Computed values

Compound & Symmetry & Case & Theory & Remark & Result & experimental value \\
\hline
Mo((CH3)3CN)2(N(CH3)2)2 adsorbed on Si-terminated tetragonal MoSi2(112) precovered with 2.4 N(CH3)2 per nm² & - & periodic surface cell of 1.65 square nanometres & r2SCAN+rVV10//rev-vdW-DF2 & the same calculation in rev-vdW-DF2 missed its lab check on clean surfaces & surface binding energy of the adsorbate, E$_b$ (negative if bound) -2.68 eV & - \\
bixbyite Sc$_2$O$_3$ & - & bismuth substitutional on scandium, Wyckoff 8a site with 6 O neighbours, mean distance 2.12 Å, chemical potentials set to the elemental phases & r2SCAN with HSE06 band edges & not checked against measurements & defect formation energy E^f for a mid-gap Fermi level 7.49 eV; lowest-formation-energy charge state at midgap 0.00 e & - \\
β-phase Ga$_2$O$_3$ (010) facet with a hydroxyl layer of 5.8 terminally bound and 5.8 bridge-bonded OH per nm² & - & surface Ga atom (bonded to 4 O, and to 2 O of the adsorbate; 1.9 Å below the adsorbate-free surface's top heavy atom) beside the adsorbed product of the step OH* + CF3COOH → O2CCF3* + H2O, areal coverage of 0.73 per square nanometer & PBEsol ΔSCF on r2SCAN+rVV10 geometries & its lab check passed, but had no case like this; the product may have lower forms & XPS chemical shift of Ga 2p3/2 from the substrate component 0.23 eV & - \\
low quartz (SiO$_2$) & - & fluorine substitutional on oxygen neighboring a sulfur substitutional on oxygen, M$_{tot}$ = 1 μ_B at q = 0, M$_{tot}$ = 0 μ_B at q = -1, metastable state at q = 0 & DD-r2SCAN & it has rearranged away from the named sites; one charge is never the lowest (negative U); one vibration describes it poorly; such values missed their lab check & Huang–Rhys factor in charge state 0, starting from the geometry of charge state -1 88; effective mode energy in charge state 0, one-dimensional 0/-1 configuration coordinate 20 meV; Huang–Rhys factor in charge state -1, starting from the geometry of charge state 0 110; effective mode energy in charge state -1, one-dimensional 0/-1 configuration coordinate 31 meV; 0 K emission peak width (FWHM) for capture of a CBM electron by the 0 charge state 0.52 eV; emission bandwidth at 0 K for hole capture by a center of charge -1 0.50 eV & - \\
amorphous In-Ga-Zn-O (In:Ga:Zn = 2:3:1) & - & Ga atom (neighbours O at 1.84, 1.85 and 1.89 Å; H at 1.55 Å; nearest metal Ga at 3.00 Å; 1.55 Å from the defect) at an O vacancy holding two H (charge 0; as two H on metals; the missing O was bonded to 1 In and 2 Ga; nearest metals In at 1.9 Å, Ga at 2.0 Å, Ga at 2.5 Å, Ga at 3.2 Å and Ga at 3.6 Å) & HSE06 ΔSCF on r2SCAN geometries & not checked against measurements; a learned potential made the glass; includes a lasting rearrangement of the glass & Ga 2p core-level shift (CLS) from the mean Ga binding energy in the pristine film 0.04 eV & - \\
Ir(cyclo[CCH2CH2CHCHCH2CH2CH])Cp adsorbed on Ir(100) & - & - & rev-vdW-DF2 & an adsorbate's ring lies on the surface, and has nearly left its metal & q$_{ads}$ (Bader) 0.00 e; adsorbate-induced work function change, one adsorbate per 1.86 nm² -1.26 eV; highest harmonic vibrational frequency of the adsorbate 3036 cm^-1 & - \\
α-Al$_2$O$_3$(0001) slab with O exchanged for 2 F at a density of 7.3 per nm², starting from the clean surface & - & recoil ejection of AlF from the surface, Al at z$_{top}$ − 1.30 Å (z$_{top}$ = highest atom), AlF kicked as one unit along the outward normal with its shared ligands, bonded to the surface via 2 Al-O, 3 Al-F and 1 F-Al, A = 1.37 nm², T = 0 K & r2SCAN molecular dynamics & not checked against measurements & estimated outward kinetic energy of the ejected AlF$_3$ after a recoil of 9.348 eV 0.32 eV; estimated outward kinetic energy of the ejected AlF$_3$ after a recoil of 10.01 eV 0.85 eV; estimated outward kinetic energy of the ejected AlF$_3$ after a recoil of 12.92 eV 3.19 eV; estimated outward kinetic energy of the ejected AlF$_3$ after a recoil of 19.57 eV 7.00 eV & - \\
stibnite Sb2S3 & Pnma & Ta on Sb's site, on the 4c site with 5 S neighbours at a mean 2.70 Å & DD-RSH-CAM & a lower state may be missing; spin-orbit coupling matters here, and is left out; less sure for a partly filled d or f shell; a charge may not be stable & E(-1/-2) - E$_{VBM}$ 1.62 eV; E$_{CBM}$ - E(-1/-2) 0.19 eV & - \\
hexagonal Ti$_2$AlC & P6$_3$/mmc, #194 & beryllium at an interstitial site & RPBE on r2SCAN geometries & not checked against measurements & heat of solution of Be from bulk beryllium 0.38 eV & - \\
supported Fe_4 cluster on bare β-phase Si$_3$N$_4$(0001) & - & energetically best arrangement flat on the substrate & r2SCAN+rVV10 & the surface is metastable, as it has a lower form & shortest intracluster Fe–Fe distance 2.40 Å; distance to the nearest surface N atom 1.90 Å; net Bader charge of the cluster 2.36 e; sum of the Hirshfeld spin moments of the cluster atoms 7.3 Bohr magnetons; metal–support adhesion energy of the whole cluster, with the free cluster held in its adsorbed shape (positive if bound) 13.71 eV & - \\
LiF & Fm-3m & - & RPBE & - & lattice constant a 4.152 Å & a = 4.027 Å (single crystal, from 2d spacing of (200) planes) \\
Ga on Si's site near the interface of amorphous SiO2 on amorphous InGaZnO4 & - & 1.0 Å into the amorphous SiO2 from interface 2, at a site bonded to 4 O & TASK & one site in one model; shallow levels aren't counted & thermodynamically stable charge state with E$_F$ at the valence band maximum of amorphous InGaZnO$_4$ 1 e; stable defect charge for the Fermi level at the bottom of the conduction band of amorphous InGaZnO$_4$ -1 e & - \\
bare Si(111)-2×2 with adatoms & - & band of the Si-Ge stretch of GeH3 bonded to Si (mixed with the motion of the slab's own bonds; 2 modes per cell) at the reacting site after the step Ge2H6(g) → GeH3* + GeH3* (at an adatom and the nearest rest atom (bare Si and bare Si)), slab model with a cell area of 1.5 nm² & r2SCAN+rVV10 & the product may have lower forms & mean internuclear distance r of the bonds taking part in the stretch 2.383 Å; Cartesian harmonic force constant k coupling the two atoms along their bond 8.3 eV/Å² & - \\
bare Ge(100), with buckled dimers (p(2×2)) & - & Zr atom (bonded to 3 N and 5 C) of intact adsorbed ZrCp(NMe2)3, coverage 0.78 per nm² & r2SCAN ΔSCF on r2SCAN+rVV10 geometries & not checked against measurements; less sure for a transition metal in a compound & initial-state part of the Zr 3d5/2 shift (relative to Zr bonded to 3 N and 5 C in gaseous ZrCp(NMe2)3) 3.16 eV & - \\
OH-terminated m-HfO$_2$(001) (7.6 bridging OH nm⁻²) & - & Hf atom (bonded to 4 N, and to 2 O of the surface) of intact adsorbed Hf(NMe2)4, areal coverage of 0.95 per square nanometer & PBEsol ΔSCF on r2SCAN+rVV10 geometries & its lab check passed, but had no case like this; at best metastable, as a reacted form is lower; less sure for a transition metal in a compound & XPS chemical shift of Hf 4f7/2 from the substrate component -0.50 eV & - \\
ZrCl4 adsorbed on bare Ru(10-10) & - & coverage 1.09 per nm², intact & r2SCAN+rVV10 in VASP & this method missed its lab check & adsorption energy, negative when adsorption is favourable -4.72 eV & - \\